First-principles data

YScAu (I4mm) by SevenNet-l3i5 (machine-learned potential) => stiffness matrix element C44 22.11 GPa, Poisson's ratio from the Hill-averaged bulk and shear moduli 0.343, longitudinal wave speed cL in a polycrystal 3.187 km s⁻¹, polycrystalline shear wave velocity 1.559 km s⁻¹, Debye temperature from elastic constants 180.2 K
Mg₂ZnAl (P6₃/mmc) by PET-OMat-S (machine-learned potential) => stiffness matrix element C44 18.57 GPa, Poisson's ratio from the Hill-averaged bulk and shear moduli 0.346, longitudinal wave speed cL in a polycrystal 4.854 km s⁻¹, polycrystalline shear wave velocity 2.355 km s⁻¹, Debye temperature from elastic constants 293.6 K
AgAlF₆ (R3̄) by SevenNet-0 (machine-learned potential) => stiffness matrix element C44 34.58 GPa, Poisson's ratio from the Hill-averaged bulk and shear moduli 0.223, longitudinal wave speed cL in a polycrystal 3.950 km s⁻¹, polycrystalline shear wave velocity 2.358 km s⁻¹, Debye temperature from elastic constants 328.1 K
BSi₂P (I4̄2d) by MACE-MPA-0 (machine-learned potential) => stiffness matrix element C44 74.59 GPa, Poisson's ratio from the Hill-averaged bulk and shear moduli 0.282, Vickers hardness HV from an empirical formula 8.848 GPa, longitudinal wave speed cL in a polycrystal 8.445 km s⁻¹, polycrystalline shear wave velocity 4.653 km s⁻¹, Debye temperature from elastic constants 625.6 K
TaSe₄ (P4/mcc) by DFT-PBEsol => stiffness matrix element C44 26.08 GPa, Poisson's ratio from the Hill-averaged bulk and shear moduli 0.238, longitudinal wave speed cL in a polycrystal 3.739 km s⁻¹, polycrystalline shear wave velocity 2.193 km s⁻¹, Debye temperature from elastic constants 258.1 K
Ni₄ZnAl₃ (P4/mmm) by PET-OMat-S (machine-learned potential) => stiffness matrix element C44 113.8 GPa, Poisson's ratio from the Hill-averaged bulk and shear moduli 0.331, longitudinal wave speed cL in a polycrystal 5.958 km s⁻¹, polycrystalline shear wave velocity 2.995 km s⁻¹, Debye temperature from elastic constants 436.6 K
Na3LuI6 (R3) by PET-MAD-S 1.6+D3(BJ) (machine-learned potential) => stiffness matrix element C44 8.78 GPa, Poisson's ratio from the Hill-averaged bulk and shear moduli 0.315, longitudinal wave speed cL in a polycrystal 2.379 km s⁻¹, polycrystalline shear wave velocity 1.236 km s⁻¹, Debye temperature from elastic constants 124.1 K
HfZnNi (I4mm) by PET-OMat-S (machine-learned potential) => stiffness matrix element C44 43.14 GPa, Poisson's ratio from the Hill-averaged bulk and shear moduli 0.379, longitudinal wave speed cL in a polycrystal 3.996 km s⁻¹, polycrystalline shear wave velocity 1.765 km s⁻¹, Debye temperature from elastic constants 238.6 K
ordered LaCoGe₀.₅Si₀.₅ (P4mm) by MACE-MPA-0 (machine-learned potential) => stiffness matrix element C44 22.56 GPa, Poisson's ratio from the Hill-averaged bulk and shear moduli 0.239, longitudinal wave speed cL in a polycrystal 3.729 km s⁻¹, polycrystalline shear wave velocity 2.185 km s⁻¹, Debye temperature from elastic constants 264.3 K
TaTiMoP₃ (R3) by PET-OMAD-S (machine-learned potential) => stiffness matrix element C44 187.7 GPa, Poisson's ratio from the Hill-averaged bulk and shear moduli 0.238, longitudinal wave speed cL in a polycrystal 6.607 km s⁻¹, polycrystalline shear wave velocity 3.875 km s⁻¹, Debye temperature from elastic constants 521.1 K
CaLaCuGa (F4̄3m) by DFT-HSE06 => stiffness matrix element C44 33.53 GPa, Poisson's ratio from the Hill-averaged bulk and shear moduli 0.265, longitudinal wave speed cL in a polycrystal 4.016 km s⁻¹, polycrystalline shear wave velocity 2.272 km s⁻¹, Debye temperature from elastic constants 256.8 K
Zr2CN4 (P-3m1) by PET-MAD-S 1.6 (machine-learned potential) => stiffness matrix element C44 16.27 GPa, Poisson's ratio from the Hill-averaged bulk and shear moduli 0.400, longitudinal wave speed cL in a polycrystal 6.830 km s⁻¹, polycrystalline shear wave velocity 2.790 km s⁻¹, Debye temperature from elastic constants 404.4 K